With r²SCAN+rVV10 with HSE06 band edges, we obtain for a Cu(001)/Y2SiO5(−111) stack an electron barrier of 2.67 eV.
With r2SCAN, we obtain for crystalline MoYN2/amorphous HfO2, with 7 interfacial O atoms per nm² (remark: a learned potential made the glass) a work function of the parted electrode of 4.037 eV.
With r²SCAN+rVV10, we obtain for the Ca3VN3(001) [Cmcm]/AlP(110) [F-43m] interface a work of separation of 1.55 J/m², a shortest distance across of 1.89 Å and an interface dipole of -1.74 eV.
Calculations on Fm-3m TaC(100) on P-3m1 SiTe2(0001) with r²SCAN+rVV10 yield a work of separation of 1.07 J/m², a shortest distance across of 2.92 Å and a contact potential of -1.32 eV.